First-principles data

Q: What does r²SCAN+rVV10 give for CsCu2I2Cl (space group No. 11)?
A: The magnitude of C_Q(Cu) is 12.2 MHz, the Cu NQR frequency ν_NQR (highest line) is 6.70 MHz, the zz component of the Cl electric-field-gradient tensor in its principal axis system is -7.01 ×10²¹ V/m², the η_Q(Cl) is 0.26, the magnitude of C_Q(Cl) is 13.8 MHz and the Cl NQR frequency ν_NQR (highest line) is 7.00 MHz.

Q: What does r²SCAN give for Ca2C2At (space group C2/c)?
A: The plasma energy is 2.18 eV, the rms band velocity at the Fermi level is 2.78 ×10⁵ m/s, the interconnect figure of merit ρλ is 31.1 ×10⁻¹⁶ Ω m², the minimum plasma energy ħω_p is 1.52 eV, the highest plasma frequency ω_p in any direction is 2.50 eV and the ρλ along the most favorable axis is 25.3 ×10⁻¹⁶ Ω m².

Task: estimate the r²SCAN+rVV10 shifted to the HSE06 gap result for HgTeI (space group No. 12).
Answer: calculated absorption threshold measured from the band-gap energy 0.34 eV, direct absorption edge (α = 10 μm⁻¹) 2.28 eV, absorption coefficient at 589 nm from direct transitions 7.6 per μm and theoretical maximum power conversion efficiency of a 0.5 μm thick solar cell from direct absorption 22.1 %

Q: What does r²SCAN give for TiNb12In3 (space group No. 47)?
A: The plasma energy is 2.81 eV, the rms band velocity at the Fermi level is 2.14 ×10⁵ m/s, the interconnect figure of merit ρλ is 15.0 ×10⁻¹⁶ Ω m², the minimum plasma energy ħω_p is 2.73 eV, the highest plasma frequency ω_p in any direction is 2.87 eV and the ρλ along the most favorable axis is 14.6 ×10⁻¹⁶ Ω m².

Task: estimate the r²SCAN result for Ca4ScSn3 (space group No. 140).
Answer: bandwidth of hyperbolic dispersion 0.42 eV and mean imaginary part of the interband dielectric function from 800 to 2500 nm 8.2

Task: estimate the r²SCAN shifted to the HSE06 gap result for ordered Na1.5Li0.5ThS3 (space group No. 12).
Answer: static index of refraction (electronic only) 2.20, optical dielectric constant 4.84, real refractive index (589 nm) 2.30, static electronic birefringence 0.103, optical birefringence at 589 nm 0.124 and Abbe number 16

Task: estimate the r²SCAN result for Li3Tl3PdO8 (space group R-3m).
Answer: 2p orbital population per O atom (occupied states) 5.0 and DOS-weighted average of E − E_VBM over occupied O 2p states -2.35 eV

Task: estimate the r²SCAN result for CrCo2Zn (space group No. 123).
Answer: d ln M/d ln V 2.01 and bulk modulus 142 GPa